Computed values

formula	space group	method	remark	ΔE_mix vs. Cm Pb3Hg3SeTe5 and Cm Pb3Hg3SeS5 [meV atom⁻¹]
Pb3Hg3SeTeS4	Cm, no. 8	MS0	doubtful: it includes the strain energy of another functional's geometry	24.35